When AuZn2 (I4/mmm) is calculated with r2SCAN meta-GGA, the L* is 86, the a* value is 11, the color parameter b* is 4 and the C*_ab is 12.
We ran r2SCAN meta-GGA on Zr6Os7Ga16 (Fm-3m) and found that its L* is 80, its a* value is -4, its color parameter b* is 12 and its C*_ab is 13.
When Y3Ir2PtIn2Sn (Amm2) is calculated with r2SCAN meta-GGA, the L* is 74, the a* value is 0.00, the color parameter b* is -4 and the C*_ab is 4.
When TaV5W4 (P4/mmm) is calculated with r2SCAN meta-GGA, the L* is 79, the a* value is 0.00, the color parameter b* is 0.00 and the C*_ab is 0.00.